Cl6Li2Te [P-31m, #162], two-dimensional structure, N = 3 layers by HISS+SOC -> calculated energy band gap 3.64 eV
AgAlSiTe4 [I-4], neutral Te-on-Ag antisite, 35-atom cell by DSH -> calculated largest gap near EF 0.891 eV, calculated energy gap between occupied and unoccupied states 0.891 eV, total spin moment ms of the cell 1 Bohr magnetons, highest spin moment of any atom 0.356 Bohr magnetons
FeIr2Rh [I4/mmm], (100) surface, 3.8 Å film by r2SCAN+rVV10 -> work function 5.16 eV
AgBi2NaO16W4 [Cm, #8] by HSE06 -> calculated energy band gap 4.03 eV